Calculated properties

1. baddeleyite (zirconium(IV) oxide), magnesium-vacancy pair (MgZr–VO), charge -1, spin 1/2, on the O site with 3 Zr at a mean 2.09 Å, about C1 symmetry, nucleus: O with 4 Zr at 2.16 to 2.28 Å, 2.23 Å from the atom with the most spin: HSE p-orbital spin population in the atom's PAW sphere 0.005 electrons
2. GaAl7N8 in Cm, interstitial Ar, an ordered alloy: r2SCAN with HSE06 band edges (remark: the carriers may be the host's own; a lower state may be missing; such peaks were too low in GaN) vertical emission energy for radiative electron capture by the +1 state 2.75 eV
3. a-InZnO (In:Zn = 2:1), In atom (neighbours O at 2.03, 2.09, 2.13, 2.29 and 2.35 Å; nearest metal In at 3.13 Å; 2.31 Å from the defect) at an O vacancy (charge +2; the missing O was bonded to 3 In; nearest metals In at 2.0 Å, In at 2.3 Å, Zn at 3.3 Å, In at 3.3 Å and In at 3.6 Å): r²SCAN (remark: such values missed their lab check, which had only other elements; a learned potential made the glass; the structure isn't a minimum in HSE06; includes a lasting rearrangement of the glass) C_Q (e²qQ/h) of ¹¹⁵In 418 MHz, quadrupolar asymmetry 0.66
4. amorphous Ta2O5 bearing 4.7 OH groups per square nanometer, Cl atom (in ClH2Si; bonded to Si; accepting an H bond from O) of reacted SiH2Cl2 (split into ClH2Si (on O) and Cl (on Ta)), coverage 0.79 per nm²: HSE06 ΔSCF on r2SCAN+rVV10 geometries (remark: not checked against measurements; one small patch, and a learned potential made the glass; the surface is metastable, as it has a lower form; other products may be lower) EB(Cl 2p3/2) − EB(Cl 2p3/2, Cl bonded to Si in SiH2Cl2 gas) -1.72 eV
5. near-interfacial nitrogen vacancy in the SiO2/GaN(1-100) system, 0.5 Å into the GaN from interface 1, at a site bonded to 3 Ga + 1 Si, Fermi level at the VBM of GaN, against N2 molecules: r²SCAN (remark: one site in one model; the defect moves or rebonds away from this site; includes a wider rearrangement of the stack; not checked against measurements) defect formation energy in charge state +3 -0.52 eV
6. silicon carbodiimide nitride (Si2CN4) in Aea2, #41, magnesium dopant on a silicon site (MgSi): DD-RSH-CAM (+4/+1) transition level above the valence band 1.25 eV, (+4/+1) transition level below the conduction band 6.21 eV, (+1/0) donor level above the valence band 1.32 eV, (+1/0) donor level below the conduction band 6.14 eV, (0/−1) acceptor level above the valence band 1.84 eV, (0/−1) acceptor level below the conduction band 5.61 eV
7. 4H-carborundum, boron-fluorine pair (B_Si–F_i), 4H polytype, charge -1, spin 1/2, on the quasi-cubic site of Si, about C1 symmetry, nucleus: Si with 4 C at 1.80 to 1.91 Å, 1.8 Å from the atom with the most spin: HSE (remark: this charge is never the stable one; the isotropic part lacks core polarization) A_iso(²⁹Si) -7.70 MHz, ²⁹Si anisotropic hyperfine parameter b (with A∥ = a + 2b) -2.63 MHz
8. SiH3N(CH3)2(ads) → SiH2N(CH3)2(ads) + H(ads) on C54 TiSi2(111) (Si termination, CH3 precoverage 8.8 nm⁻²), 1.36 nm² cell: RPBE//rev-vdW-DF2 (remark: the barrier may be far too high, as the path may not begin at the reactant's lowest pose; the surface itself rearranges; the layer rearranges into a higher form than its reference, and a lower one may exist; may include a further rebuilding of the surface) ETS relative to the gas-phase reactant 2.27 eV
9. 3-atom Al cluster on the clean buckled-dimer Si(100)-p(2×2) surface, lowest form found, unreacted with the surface: rev-vdW-DF2 (remark: the same calculation in r2SCAN+rVV10 missed its lab check) binding energy per atom relative to isolated adatoms (positive = bound) 0.48 eV, energy required to detach a single atom from the cluster onto the bare surface as an isolated adatom 0.51 eV
10. iridium (100) surface, bare before adsorption, with 0.9 × 10¹⁴ S atoms/cm² adsorbed, 1.18 nm² cell: r2SCAN+rVV10 mean Bader charge of added S bonded to 4 Ir -0.33 e, mean S-Ir bond distance for added S coordinated to 4 Ir 2.395 Å
11. Al on Ga's site with added H near the interface of amorphous Al2O3 on β-Ga2O3(-201), 2.3 Å into the β-Ga2O3 from interface 1: HSE (remark: one site in one model; its depth differs with its charge; not checked against measurements) binding energy (positive if bound) relative to interstitial H 4.3 Å into the β-Ga2O3 (Fermi level at the VBM of β-Ga2O3) 0.05 eV, binding energy (positive if bound) relative to interstitial H 4.3 Å into the β-Ga2O3 (Fermi level at mid-gap of β-Ga2O3) 0.05 eV, binding energy (positive if bound) relative to interstitial H 4.3 Å into the β-Ga2O3 (Fermi level at the CBM of β-Ga2O3) 0.05 eV
12. beta-trisilicon tetranitride, palladium dopant on a silicon site (PdSi), charge +1, spin 1/2, about Cs symmetry, nucleus: Si with 4 N at 1.72 to 1.73 Å, 3.15 Å from the atom with the most spin, mean of 2 alike: PBEsol on HSE06 geometries atomic spin population (Voronoi partitioning) 0.006 electrons
13. free-standing (001) slab of monoclinic (P21/c) ZrO2 with 6 cation layers, 2×1 cell, bare, doped with 2 Dy for Zr and 1 O vacancy per 54 Å² cell, dopants in the second cation layer: r2SCAN on r2SCAN+rVV10 geometries (remark: the same calculation in r2SCAN+rVV10 missed its lab check; includes a lasting rearrangement of the host; includes the doped film's leaving its phase with the dopants in the middle) segregation energy of dysprosium relative to the middle of the film, negative if favourable -0.260 eV per Dy
14. hafnium metal (Hf) in P63/mmc, #194, vacancy-mediated migration of titanium, on Hf's site, paired with a vacancy of Hf: RPBE on r2SCAN geometries (remark: the same calculation in r2SCAN missed its lab check on differences between solutes) Q with thermal equilibrium vacancies 3.16 eV, extrinsic diffusion activation energy (fixed vacancy concentration) 0.91 eV
15. an extra Y atom in amorphous Mo2C, relaxed from the largest voids, mean over sites: r²SCAN (remark: a learned potential made the glass) Bader charge of Y at the transition state of the easiest hop 1.46 e, atoms-in-molecules (AIM) volume of Y at the saddle of the easiest diffusion jump 13.4 Å^3, magnetic moment of Y at the easiest hop's saddle 0 μB, distance from Y to its nearest atom at the easiest hop's saddle 2.36 Å
16. hydroxylated α-Al2O3(0001), with 15.3 bridging OH per nm², band of the O-H stretch of hydrogen-bonded OH bonded to two Al (the 2nd highest in wavenumber of 4 such; one mode per cell) at the reacting site after the step O-H* + (O)2HfCl2* → (O)3HfCl* + HCl (earlier: HfCl4 binds at O-H and loses Cl as HCl, then the grafted group loses Cl as HCl to another O-H), 1.4 nm² cell: r2SCAN+rVV10 (remark: not checked against measurements; the product may have lower forms) IIR per cell (E ⊥ surface) 0.6 km/mol
17. *CH3NCH2 → *CH3NCH + *H on Mo5Si3(110) (Si-terminated): rev-vdW-DF2 (remark: not checked against measurements) ΔE_rxn (species adsorbed separately) 0.13 eV
18. wurtzite GaN in P63mc, Ru on Ga's site, charge +2, spin 1/2, about Cs symmetry, nucleus: Ga with 4 N at 1.92 to 2.03 Å, 3.2 Å from the atom with the most spin, mean of 2 alike: HSE CQ(⁶⁹Ga) 27.8 MHz, η_EFG 0.23, atomic spin population (Voronoi partitioning) 0.003 electrons, p-orbital spin population in the atom's PAW sphere 0.003 electrons, d contribution to the site's PAW-sphere spin magnetisation 0.001 electrons
19. a-InZnO (In:Zn = 1:2), O atom (bonded to 4 Zn; 3.10 Å from the defect) at an O vacancy with one H 3.9 Å away (charge -1; as H on metal; the missing O was bonded to 1 In and 3 Zn; the metals nearest to the vacant site are In at 1.7 Å, Zn at 1.8 Å, In at 2.4 Å, In at 2.5 Å and Zn at 3.2 Å): r²SCAN (remark: such values missed their lab check; a learned potential made the glass; it may ionize in a larger cell; metals trap two of the electrons, and in HSE06 such forms are almost never as stable as charge +1; includes a lasting rearrangement of the glass) ¹⁷O QCC (C_Q) -3.29 MHz, quadrupolar asymmetry 0.47
20. hafnium zirconate (HfZrO4) in Pc, #7, fluorine-tungsten pair (FO–WHf), polar orthorhombic phase, Hf and Zr in alternate (001) planes, charge +1, spin 1, on the O site with 2 Hf and 1 Zr at a mean 2.11 Å, about C1 symmetry, nucleus: W with 6 O at 2.02 to 2.22 Å and 1 F at 2.14 Å, part of the defect and with the most spin: DD-PBE0 on HSE06 geometries (remark: transition-metal guests' couplings missed their lab check; the orbital term is left out, and may be large; the isotropic part lacks core polarization) axial part b of the tungsten-183 hyperfine interaction (A∥ = a_iso + 2b) 9.54 MHz
21. baddeleyite-type hafnium(IV) oxide, aluminum-copper pair (Al_Hf–Cu_i), charge +1, spin 1/2, about C1 symmetry, nucleus: Hf with 7 O at 2.04 to 2.22 Å, 3.88 Å from the atom with the most spin: r2SCAN on HSE06 geometries atomic spin population (Voronoi partitioning) 0.003 electrons
22. La-Mo co-doped m-Hf0.5Zr0.5O2 (P21/c), 12.5 cat% La and 6.25 cat% Mo, stress-free, one quasi-random Hf13Zr13La4Mo2O64 cell: r²SCAN (remark: not checked against measurements; the monoclinic phase is strongly distorted) shortest lattice parameter of the pseudocubic cell 5.167 Å, intermediate pseudocubic lattice constant 5.222 Å, pseudocubic long-axis length 5.496 Å
23. amorphous In-Ga-Zn oxide (In:Ga:Zn = 3:2:1), Ga atom (bonded to 4 O; 2.47 Å from the defect) at interstitial H (charge +1; as a hydroxyl; nearest metals Ga at 2.5 Å, In at 2.7 Å, Zn at 2.8 Å, Ga at 3.1 Å and In at 3.1 Å): HSE06 on r2SCAN geometries (remark: such values missed their lab check; a learned potential made the glass; includes a lasting rearrangement of the glass) ⁷¹Ga NMR quadrupolar coupling parameter C_Q -12.4 MHz
24. gas-phase silyl group transfer between ZrCl4 and Si2Cl6 producing Zr(SiCl3)Cl3 and SiCl4: CCSD(T)//ωB97X-D3(BJ) (remark: not checked against measurements; an atom bridges the metal and another atom in the product) enthalpy of reaction at 298 K 99.1 kJ/mol
25. Re/Zn(0001) (single adatom): r2SCAN+rVV10 (remark: this method missed its lab check on barriers; functionals disagree on its spin) adatom migration barrier for hopping in the most favorable direction 0.861 eV
26. F/a-SiO2 at 4.1 F atoms nm⁻², C atom (bonded to 2 H, N and C; C-N 1.51 Å, C-C 1.52 Å) of intact adsorbed Hf(NEt2)4, coverage 0.69 per nm²: PBEsol ΔSCF on r2SCAN+rVV10 geometries (remark: its lab check passed, but had no case like this; one small patch, and a learned potential made the glass; the surface is metastable, as it has a lower form) C 1s binding energy (referenced to the vacuum level of the adsorbate-free surface, calibrated to one measured line) 291.69 eV
27. cubic indium monophosphide in F-43m, #216, helium at an interstitial site (He_i), in the lowest form on its migration path: HSE (remark: a rival form or path lies close; the same calculation in r2SCAN missed its lab check) relaxation volume in charge state 0 3.9 Å^3
28. hydroxylated rutile SnO2(110), with 4.7 terminal OH and 4.7 bridging OH per nm², reaction OH* + HCOOH → O2CH* + H2O (surface group's replacement), 1.29 nm² cell: ωB97M-V//r2SCAN+rVV10 (remark: not checked against measurements; sensitive to the slab's thickness) E_ads of the unreacted molecule (negative = bound) -0.71 eV, ΔE_rxn from the separated reactants to the separated products 0.08 eV, E_rxn at the most stable site found (separated products vs. separated reactants) -0.21 eV, reaction energy excluding product desorption (separated reactants to adsorbed products) -0.71 eV, E_des of the gaseous product 0.79 eV
29. gas-phase proton-transfer reaction Pt(NH2)3F3 + NH3 → Pt(NH2)4F2 + HF: ωB97X-D3(BJ) (remark: spin-contaminated) r(Pt–N) for the bond formed in the first product 1.98 Å, Mayer's bond order for the new platinum-nitrogen bond in the first-listed product 0.82, Hirshfeld partial charge on the Pt atom of the first product 0.75 e
30. the gas-phase dissociative ionization e⁻ + PtCp2 → PtCp + Cp⁺ + 2 e⁻: B2GP-PLYP-D3(BJ)//ωB97X-D3(BJ) (remark: not checked against measurements) thermochemical reaction threshold ΔE(0 K) 11.91 eV
31. single ruthenium adatom at the Mn-substituted A step (square microfacet) of Ru(0001), Mn in every third edge site: GGA-PBEsol (remark: the added element's arrangement is assumed) nearest-neighbor Ru distance at the step foot 2.45 Å, Bader net atomic charge at the bottom of the step -0.04 e, unsigned Hirshfeld atomic spin moment at the foot of the step 0.00 μB
32. Na-In co-doped wurtzite ZnO with 4.17% Na and 4.17% In on the cation sites, stress-free, one quasi-random Zn44Na2In2O48 cell, uniform polarization reversal through the layered hexagonal structure: GGA-PBEsol (remark: not checked against measurements) ferroelectric switching barrier 100.4 meV per formula unit, reaction energy of polarization switching, E_final − E_initial, without dopant rearrangement 3.1 meV per formula unit, spontaneous polarisation along c, taken as half the switched charge 83.2 μC/cm2